{"compound": "Zr2CuGa3", "space_group": "Cm", "method": "DFT-r2SCAN", "unscreened Drude plasma energy [eV]": 3.28, "lowest principal unscreened plasma frequency [eV]": 2.62, "energy of the lowest plasmon mode [eV]": 16.10, "total solar absorptance of an opaque surface [%]": 48, "visible light transmittance of a 10 nm film [%]": 24, "spectral extent of optical hyperbolicity [eV]": 0.00}
{"compound": "ErPdGa2", "space_group": "Cmcm", "method": "DFT-r2SCAN", "unscreened Drude plasma energy [eV]": 4.54, "lowest principal unscreened plasma frequency [eV]": 4.44, "energy of the lowest plasmon mode [eV]": 14.24, "plasmonic figure of merit −ε′/ε″ at 633 nm": 0.12, "total solar absorptance of an opaque surface [%]": 43, "visible light transmittance of a 10 nm film [%]": 27}
{"compound": "Sr2NiSb2", "space_group": "C2/m", "method": "r2SCAN+rVV10", "unscreened Drude plasma energy [eV]": 2.29, "lowest principal unscreened plasma frequency [eV]": 0.94, "energy of the lowest plasmon mode [eV]": 12.67, "total solar absorptance of an opaque surface [%]": 60, "visible light transmittance of a 10 nm film [%]": 41, "spectral extent of optical hyperbolicity [eV]": 0.29}
{"compound": "La3Zn2In3", "space_group": "Immm", "method": "DFT-r2SCAN", "unscreened Drude plasma energy [eV]": 3.16, "lowest principal unscreened plasma frequency [eV]": 2.36, "energy of the lowest plasmon mode [eV]": 11.90, "plasmonic figure of merit −ε′/ε″ at 633 nm": 0.19, "total solar absorptance of an opaque surface [%]": 40, "visible light transmittance of a 10 nm film [%]": 20}
{"compound": "Mg3Pd2Cu", "space_group": "Cmmm", "method": "DFT-r2SCAN", "unscreened Drude plasma energy [eV]": 7.45, "lowest principal unscreened plasma frequency [eV]": 6.73, "energy of the lowest plasmon mode [eV]": 11.83, "plasmonic figure of merit −ε′/ε″ at 633 nm": 2.1, "total solar absorptance of an opaque surface [%]": 20, "visible light transmittance of a 10 nm film [%]": 44}
{"compound": "Zr6AlSb2", "space_group": "P-62m", "method": "DFT-r2SCAN", "unscreened Drude plasma energy [eV]": 2.00, "lowest principal unscreened plasma frequency [eV]": 1.39, "energy of the lowest plasmon mode [eV]": 16.54, "plasmonic figure of merit −ε′/ε″ at 633 nm": 0.23, "total solar absorptance of an opaque surface [%]": 46, "visible light transmittance of a 10 nm film [%]": 30}
{"compound": "HfNbMnCo", "space_group": "F-43m", "method": "DFT-r2SCAN", "unscreened Drude plasma energy [eV]": 3.76, "energy of the lowest plasmon mode [eV]": 19.73, "total solar absorptance of an opaque surface [%]": 43, "visible light transmittance of a 10 nm film [%]": 17, "mean imaginary part of the interband dielectric function from 800 to 2500 nm": 28}
{"compound": "ThRuHg", "space_group": "Cmcm", "method": "DFT-r2SCAN", "unscreened Drude plasma energy [eV]": 3.53, "lowest principal unscreened plasma frequency [eV]": 2.49, "energy of the lowest plasmon mode [eV]": 12.63, "plasmonic figure of merit −ε′/ε″ at 633 nm": 0.04, "total solar absorptance of an opaque surface [%]": 39, "visible light transmittance of a 10 nm film [%]": 22}
{"compound": "Ca3Pt2Ga9", "space_group": "Immm", "method": "DFT-r2SCAN", "unscreened Drude plasma energy [eV]": 3.84, "lowest principal unscreened plasma frequency [eV]": 2.49, "energy of the lowest plasmon mode [eV]": 14.10, "plasmonic figure of merit −ε′/ε″ at 633 nm": 0.20, "total solar absorptance of an opaque surface [%]": 38, "visible light transmittance of a 10 nm film [%]": 21}
{"compound": "Sc2Pt3AuSi4", "space_group": "P-4m2", "method": "DFT-r2SCAN", "unscreened Drude plasma energy [eV]": 5.03, "lowest principal unscreened plasma frequency [eV]": 4.14, "energy of the lowest plasmon mode [eV]": 18.75, "total solar absorptance of an opaque surface [%]": 45, "visible light transmittance of a 10 nm film [%]": 30, "spectral extent of optical hyperbolicity [eV]": 0.00}
{"compound": "TmRu4B4", "space_group": "I41/acd", "method": "DFT-r2SCAN", "unscreened Drude plasma energy [eV]": 2.14, "lowest principal unscreened plasma frequency [eV]": 1.83, "energy of the lowest plasmon mode [eV]": 23.61, "total solar absorptance of an opaque surface [%]": 44, "visible light transmittance of a 10 nm film [%]": 17, "spectral extent of optical hyperbolicity [eV]": 0.00}
{"compound": "Y4InSnC2", "space_group": "P-6m2", "method": "DFT-r2SCAN", "unscreened Drude plasma energy [eV]": 3.93, "lowest principal unscreened plasma frequency [eV]": 0.26, "energy of the lowest plasmon mode [eV]": 6.11, "total solar absorptance of an opaque surface [%]": 50, "visible light transmittance of a 10 nm film [%]": 42, "spectral extent of optical hyperbolicity [eV]": 0.46}
{"compound": "Fr2TlBr4", "space_group": "I4/mmm", "method": "r2SCAN+rVV10", "unscreened Drude plasma energy [eV]": 2.19, "lowest principal unscreened plasma frequency [eV]": 0.10, "energy of the lowest plasmon mode [eV]": 1.35, "interband threshold energy E_ib [eV]": 1.97, "spectral width of the transmission window above the plasmon [eV]": 0.61, "total solar absorptance of an opaque surface [%]": 77}
{"compound": "Ti5NbSn2", "space_group": "I4/mmm", "method": "DFT-r2SCAN", "unscreened Drude plasma energy [eV]": 2.81, "lowest principal unscreened plasma frequency [eV]": 2.60, "energy of the lowest plasmon mode [eV]": 17.24, "plasmonic figure of merit −ε′/ε″ at 633 nm": 0.08, "total solar absorptance of an opaque surface [%]": 42, "visible light transmittance of a 10 nm film [%]": 24}
{"compound": "CaPdPtGa2", "space_group": "I-4m2", "method": "DFT-r2SCAN", "unscreened Drude plasma energy [eV]": 4.72, "lowest principal unscreened plasma frequency [eV]": 4.51, "energy of the lowest plasmon mode [eV]": 3.09, "spectral width of the transmission window above the plasmon [eV]": 0.00, "plasmonic figure of merit −ε′/ε″ at 633 nm": 0.91, "total solar absorptance of an opaque surface [%]": 31}
{"compound": "Y3Mg3Rh2Zn", "space_group": "P-62m", "method": "DFT-r2SCAN", "unscreened Drude plasma energy [eV]": 3.56, "lowest principal unscreened plasma frequency [eV]": 2.80, "energy of the lowest plasmon mode [eV]": 12.37, "plasmonic figure of merit −ε′/ε″ at 633 nm": 0.27, "total solar absorptance of an opaque surface [%]": 35, "visible light transmittance of a 10 nm film [%]": 23}
{"compound": "Ta2Rh5Al", "space_group": "Pbam", "method": "DFT-r2SCAN", "unscreened Drude plasma energy [eV]": 1.80, "lowest principal unscreened plasma frequency [eV]": 1.59, "energy of the lowest plasmon mode [eV]": 14.26, "total solar absorptance of an opaque surface [%]": 44, "visible light transmittance of a 10 nm film [%]": 15, "spectral extent of optical hyperbolicity [eV]": 0.00}
{"compound": "Zr2Ag", "space_group": "C2/m", "method": "DFT-r2SCAN", "unscreened Drude plasma energy [eV]": 3.15, "lowest principal unscreened plasma frequency [eV]": 2.70, "energy of the lowest plasmon mode [eV]": 13.73, "plasmonic figure of merit −ε′/ε″ at 633 nm": 0.01, "total solar absorptance of an opaque surface [%]": 40, "visible light transmittance of a 10 nm film [%]": 19}
{"compound": "IrPd4Zn5", "space_group": "P4/mmm", "method": "DFT-r2SCAN", "unscreened Drude plasma energy [eV]": 5.75, "lowest principal unscreened plasma frequency [eV]": 4.67, "plasmonic figure of merit −ε′/ε″ at 633 nm": 0.50, "total solar absorptance of an opaque surface [%]": 36, "visible light transmittance of a 10 nm film [%]": 35, "spectral extent of optical hyperbolicity [eV]": 0.00}
{"compound": "Ca3Pt7Zn2", "space_group": "R-3m", "method": "DFT-r2SCAN", "unscreened Drude plasma energy [eV]": 3.21, "lowest principal unscreened plasma frequency [eV]": 2.34, "energy of the lowest plasmon mode [eV]": 11.62, "plasmonic figure of merit −ε′/ε″ at 633 nm": 0.26, "total solar absorptance of an opaque surface [%]": 38, "visible light transmittance of a 10 nm film [%]": 23}
{"compound": "Sr2Ag12Al5", "space_group": "R-3m", "method": "DFT-r2SCAN", "unscreened Drude plasma energy [eV]": 4.08, "lowest principal unscreened plasma frequency [eV]": 3.95, "energy of the lowest plasmon mode [eV]": 8.58, "plasmonic figure of merit −ε′/ε″ at 633 nm": 1.3, "total solar absorptance of an opaque surface [%]": 26, "visible light transmittance of a 10 nm film [%]": 32}
{"compound": "Zn6InGa8", "space_group": "R-3", "method": "DFT-r2SCAN", "unscreened Drude plasma energy [eV]": 6.68, "lowest principal unscreened plasma frequency [eV]": 5.24, "energy of the lowest plasmon mode [eV]": 13.09, "plasmonic figure of merit −ε′/ε″ at 633 nm": 1.2, "total solar absorptance of an opaque surface [%]": 15, "visible light transmittance of a 10 nm film [%]": 9}
{"compound": "Mg2CuAu9", "space_group": "P4/mmm", "method": "DFT-r2SCAN", "unscreened Drude plasma energy [eV]": 7.54, "plasmonic figure of merit −ε′/ε″ at 633 nm": 2.8, "total solar absorptance of an opaque surface [%]": 21, "visible light transmittance of a 10 nm film [%]": 50, "spectral extent of optical hyperbolicity [eV]": 0.00, "mean imaginary part of the interband dielectric function from 800 to 2500 nm": 23}
{"compound": "Pt2Cu3Au3", "space_group": "Immm", "method": "DFT-r2SCAN", "unscreened Drude plasma energy [eV]": 6.26, "lowest principal unscreened plasma frequency [eV]": 6.13, "plasmonic figure of merit −ε′/ε″ at 633 nm": 0.66, "total solar absorptance of an opaque surface [%]": 30, "visible light transmittance of a 10 nm film [%]": 28, "spectral extent of optical hyperbolicity [eV]": 0.00}
{"compound": "Sc3RhIn2Al3", "space_group": "P-62m", "method": "DFT-r2SCAN", "unscreened Drude plasma energy [eV]": 3.23, "lowest principal unscreened plasma frequency [eV]": 3.15, "energy of the lowest plasmon mode [eV]": 14.05, "total solar absorptance of an opaque surface [%]": 47, "visible light transmittance of a 10 nm film [%]": 27, "spectral extent of optical hyperbolicity [eV]": 0.00}
{"compound": "ScAg2In4", "space_group": "P4/mmm", "method": "DFT-r2SCAN", "unscreened Drude plasma energy [eV]": 5.13, "lowest principal unscreened plasma frequency [eV]": 4.73, "energy of the lowest plasmon mode [eV]": 11.68, "plasmonic figure of merit −ε′/ε″ at 633 nm": 0.23, "total solar absorptance of an opaque surface [%]": 37, "visible light transmittance of a 10 nm film [%]": 19}
{"compound": "Ni4GeSi", "space_group": "Pnma", "method": "DFT-r2SCAN", "unscreened Drude plasma energy [eV]": 2.95, "lowest principal unscreened plasma frequency [eV]": 2.71, "energy of the lowest plasmon mode [eV]": 19.33, "plasmonic figure of merit −ε′/ε″ at 633 nm": 0.04, "total solar absorptance of an opaque surface [%]": 44, "visible light transmittance of a 10 nm film [%]": 22}
{"compound": "Pt12Ga3Sb", "space_group": "P4/mmm", "method": "DFT-r2SCAN", "unscreened Drude plasma energy [eV]": 2.32, "lowest principal unscreened plasma frequency [eV]": 1.44, "energy of the lowest plasmon mode [eV]": 23.54, "total solar absorptance of an opaque surface [%]": 41, "visible light transmittance of a 10 nm film [%]": 10, "spectral extent of optical hyperbolicity [eV]": 0.00}
{"compound": "MgNiIrSn", "space_group": "F-43m", "method": "DFT-r2SCAN", "unscreened Drude plasma energy [eV]": 6.00, "energy of the lowest plasmon mode [eV]": 17.70, "plasmonic figure of merit −ε′/ε″ at 633 nm": 0.05, "total solar absorptance of an opaque surface [%]": 40, "visible light transmittance of a 10 nm film [%]": 35, "mean imaginary part of the interband dielectric function from 800 to 2500 nm": 17}
{"compound": "Zn2InSn2", "space_group": "P4/mbm", "method": "DFT-r2SCAN", "unscreened Drude plasma energy [eV]": 7.53, "lowest principal unscreened plasma frequency [eV]": 7.33, "energy of the lowest plasmon mode [eV]": 12.64, "plasmonic figure of merit −ε′/ε″ at 633 nm": 2.0, "total solar absorptance of an opaque surface [%]": 11, "visible light transmittance of a 10 nm film [%]": 11}
{"compound": "La3Pd2Si2N3", "space_group": "I4/mmm", "method": "DFT-r2SCAN", "unscreened Drude plasma energy [eV]": 3.72, "lowest principal unscreened plasma frequency [eV]": 2.47, "energy of the lowest plasmon mode [eV]": 11.69, "total solar absorptance of an opaque surface [%]": 60, "visible light transmittance of a 10 nm film [%]": 56, "spectral extent of optical hyperbolicity [eV]": 0.00}
{"compound": "Ti4AlGe6Si", "space_group": "I-4m2", "method": "DFT-r2SCAN", "unscreened Drude plasma energy [eV]": 2.29, "lowest principal unscreened plasma frequency [eV]": 1.35, "energy of the lowest plasmon mode [eV]": 18.27, "total solar absorptance of an opaque surface [%]": 45, "visible light transmittance of a 10 nm film [%]": 17, "spectral extent of optical hyperbolicity [eV]": 0.00}